Calculated properties

LDA predicts that Cd4 Hg1 Mg3 Se8 [No. 6] (ε_biax = +2% in the (010) plane) has a lattice parameter along the a axis of 7.431 angstrom, a unit-cell edge length b of 4.139 angstrom, a lattice parameter c of 14.02 angstrom, a mass density of 5.219 g cm⁻³, a mean NN distance of 2.582 angstrom and a smallest first-neighbour distance of selenium of 2.557 angstrom. PBE gives MgCl₂ (magnesium chloride) [No. 136] a lattice parameter along the a axis of 6.014 angstrom, a lattice parameter c of 3.731 angstrom, a mass density of 2.343 g cm⁻³, a mean NN distance of 2.499 angstrom, a smallest first-neighbour distance of chlorine of 2.499 angstrom and a longest Cl–X distance (X = first-shell neighbor) of 2.589 angstrom. Measurements on MgCl2 (rhombohedral, R-3m) find a density of 2.32 g/cm³.